According to r²SCAN, ZnSc2S4 thiospinel has a shear modulus G of 37 GPa and an E-modulus of 97 GPa.